Formula	Space group	Case	Functional	Remark	Result
Zr6Bi2As	P31m	Hf substituting for Zr (11-fold site), 1 in 18	r²SCAN	-	lattice parameter along the a axis 7.747 angstrom; unit cell dimension c 3.900 angstrom; mean dopant-site bond length (CN = 11) 3.208 angstrom; relative change in volume per atom -0.187 %
Ru3PtAl4	No. 47	Ga on the Al site (next to 6 Al, 2 Pt and 6 Ru), 1 in 16	r²SCAN	-	lattice parameter along the a axis 3.042 angstrom; cell parameter along the b axis 4.197 angstrom; unit cell dimension c 8.427 angstrom; mean dopant-site bond length (CN = 14) 2.774 angstrom; relative change in volume per atom 0.129 %
SnGeSi4	No. 156	-	r²SCAN	-	lattice parameter along the a axis 4.000 angstrom; unit cell dimension c 19.71 angstrom
PtPd3Ni4	C2/m	Zn substituting for Pd (next to 8 Ni and 4 Pd), 1 in 12	r²SCAN	doubtful: the cells may differ in a second way, such as a distortion that only some of them made, so their differences needn't come from the stated change	lattice parameter along the a axis 5.375 angstrom; cell parameter along the b axis 5.377 angstrom; unit cell dimension c 7.657 angstrom; relative change in volume per atom -0.367 %
CaMg2AsSb	No. 156	-	HSE	-	lattice parameter along the a axis 4.509 angstrom; unit cell dimension c 7.346 angstrom; density 3.663 g/cm3; ⟨dNN⟩ 2.812 angstrom; minimum distance between any two atoms 2.706 angstrom
Ta2Se	No. 129	Na on the Ta site (13-fold site), 1 in 16	r2SCAN+rVV10	-	lattice parameter along the a axis 3.385 angstrom; unit cell dimension c 10.01 angstrom; mean dopant-site bond length (CN = 13) 3.069 angstrom; relative change in volume per atom 1.257 %
Ti3IrO	No. 140	Sb on the Ir site, 1 in 8	r²SCAN	-	lattice parameter along the a axis 5.667 angstrom; unit cell dimension c 8.456 angstrom; mean dopant-site bond length (CN = 8) 2.817 angstrom; relative change in volume per atom 1.053 %
ordered InP0.5Sb0.5	No. 6	-	r²SCAN	-	lattice parameter along the a axis 6.199 angstrom; cell parameter along the b axis 4.407 angstrom; unit cell dimension c 13.24 angstrom
Ni5B3	No. 69	Co on the Ni site (15-fold site), 1 in 20	GGA-PBEsol	-	lattice parameter along the a axis 7.260 angstrom; cell parameter along the b axis 7.265 angstrom; unit cell dimension c 10.16 angstrom; mean dopant-site bond length (CN = 15) 2.438 angstrom; relative change in volume per atom -0.149 %
Hf6GaSb2	No. 189	As on the Sb site, 1 in 6	r²SCAN	-	lattice parameter along the a axis 7.471 angstrom; unit cell dimension c 3.873 angstrom; mean dopant-site bond length (CN = 9) 2.898 angstrom; relative change in volume per atom -1.407 %
KNaCdSnS4	I-4	Au substituting for Cd, 1 in 4	r²SCAN	-	lattice parameter along the a axis 7.011 angstrom; unit cell dimension c 8.555 angstrom; mean dopant-site bond length (CN = 4) 2.466 angstrom; relative change in volume per atom -1.833 %
Mn2FeB2	P4/mbm	-	GGA-PBEsol	-	lattice parameter along the a axis 5.362 angstrom; unit cell dimension c 2.934 angstrom; density 7.373 g/cm3; ⟨dNN⟩ 2.019 angstrom; minimum distance between any two atoms 1.821 angstrom
Ca2Pt4GaSi3	No. 21	Al on the Si site (5-fold site), 1 in 9	GGA-PBEsol	-	lattice parameter along the a axis 5.773 angstrom; cell parameter along the b axis 5.958 angstrom; unit cell dimension c 10.16 angstrom; mean dopant-site bond length (CN = 5) 2.509 angstrom; relative change in volume per atom 0.313 %
Rb2K2HgP2	No. 166	In on the Hg site, 1 in 4	r²SCAN	-	lattice parameter along the a axis 5.765 angstrom; unit cell dimension c 28.04 angstrom; mean dopant-site bond length (CN = 2) 2.384 angstrom; relative change in volume per atom 0.982 %
Sn2Ge3	C2/m	Si substituting for Ge (site 2 of 3), 1 in 18	GGA-PBEsol	-	lattice parameter along the a axis 7.356 angstrom; cell parameter along the b axis 4.255 angstrom; unit cell dimension c 17.67 angstrom; mean dopant-site bond length (CN = 4) 2.492 angstrom; relative change in volume per atom -0.471 %
Ru2Ni5Ge2Si2	No. 156	-	r²SCAN	-	lattice parameter along the a axis 3.943 angstrom; unit cell dimension c 10.10 angstrom
ordered Sb2Se1.5Te1.5	No. 8	As on the Te site (site 2 of 3), 1 in 9	rVV10	-	lattice parameter along the a axis 7.356 angstrom; cell parameter along the b axis 4.227 angstrom; unit cell dimension c 19.80 angstrom; mean dopant-site bond length (CN = 3) 2.788 angstrom; relative change in volume per atom -1.474 %
Pt3Cu16Au2Zn3	No. 5	far pair	r²SCAN	-	lattice parameter along the a axis 10.06 angstrom; cell parameter along the b axis 8.977 angstrom; unit cell dimension c 6.853 angstrom; closest separation of the Au atom pair 4.224 angstrom
ordered Cd0.4Hg0.6Se0.6Te0.4	No. 8	-	r²SCAN	-	lattice parameter along the a axis 7.762 angstrom; cell parameter along the b axis 4.480 angstrom; unit cell dimension c 18.44 angstrom
TiNi2Al	P63/mmc	-	r²SCAN	-	lattice parameter along the a axis 3.990 angstrom; unit cell dimension c 7.576 angstrom
Pt3Ni3Ge2Si4	No. 25	Ga on the Si site (site 3 of 4), 1 in 16	GGA-PBEsol	-	lattice parameter along the a axis 3.280 angstrom; cell parameter along the b axis 3.345 angstrom; unit cell dimension c 14.73 angstrom; mean dopant-site bond length (CN = 6) 2.511 angstrom; relative change in volume per atom 0.266 %
monoclinic WO3	P21/c	Ti substituting for W (site 2 of 2), 1 in 8	r²SCAN	-	lattice parameter along the a axis 7.713 angstrom; cell parameter along the b axis 7.444 angstrom; unit cell dimension c 10.79 angstrom; mean dopant-site bond length (CN = 6) 1.937 angstrom; relative change in volume per atom 2.065 %
YCoAl5	No. 123	-	r²SCAN	-	lattice parameter along the a axis 4.181 angstrom; unit cell dimension c 6.834 angstrom
Li2BeSiTe4	No. 82	-	r²SCAN	-	lattice parameter along the a axis 6.314 angstrom; unit cell dimension c 11.06 angstrom